Computed values

Formula	Space group	Functional	Density-of-states mass of the electrons in HSE06 [mₑ]
TlIn$_{2}$GaTe$_{4}$	I222, orthorhombic	HSE06 with spin-orbit coupling where it matters, at 300 K	0.74
chalcopyrite CdSiAs$_{2}$	-	HSE06 with spin-orbit coupling where it matters, at 300 K	0.09